Simulation summary

With r2SCAN+D3(BJ), we obtain for CsRbIn2O2 (Cm) (remark: doubtful: it includes the strain energy of another functional's geometry) an enthalpy of formation of -1.3 eV/atom.

Calculations on BaSrIrGa (R3m) with PET-MAD-S 1.6 (machine-learned potential) yield an enthalpy of formation of -0.5 eV/atom.

Calculations on Ga5PBi2Sb2 (R3m) with PET-OMAD-S (machine-learned potential) yield an enthalpy of formation of 0.0 eV/atom.

Calculations on YIrZn (Cmcm) with r2SCAN+SOC yield an enthalpy of formation of -0.7 eV/atom.

Calculations on Ti3Ir2NiSi3 (P-62m) with r2SCAN meta-GGA yield an enthalpy of formation of -0.8 eV/atom.

Calculations on MoSnS4 (I-4) with DFT-LDA yield an enthalpy of formation of -0.4 eV/atom.

Calculations on lanthanum sulfide iodide (R-3m) with r2SCAN+D3(BJ) yield an enthalpy of formation of -2.4 eV/atom.

Calculations on CdGe4Te5 (I4/mmm) with HSE06 hybrid DFT yield an enthalpy of formation of -0.1 eV/atom.

Calculations on PdIn2SnBi (P3m1) with revTPSS (remark: doubtful: it includes the strain energy of another functional's geometry) yield an enthalpy of formation of -0.1 eV/atom.

With DFT (PBEsol), we obtain for HgMgZnS2Se (Pm) an enthalpy of formation of -0.8 eV/atom.

With DFT-LDA, we obtain for Nb2PtPd (P4/mmm) an enthalpy of formation of -0.5 eV/atom.

With DFT (PBEsol), we obtain for Li2ZnSiS2Se2 (C2) an enthalpy of formation of -0.9 eV/atom.